Calculated properties

reaction Ru(tmm)(CO)2* → Ru(tmm)(CO)* + CO* on Ru/Si-terminated CsCl-type RuSi(110), tmm: trimethylenemethane by rev-vdW-DF2 (remark: this method puts whole depositions too far uphill) → reaction energy (each species adsorbed separately) -0.31 eV
reaction MoO(PhEt)* → MoO* + PhEt* on Mo(111), PhEt: ethylbenzene by rev-vdW-DF2 (remark: this method puts whole depositions too far uphill) → reaction energy (each species adsorbed separately) 0.32 eV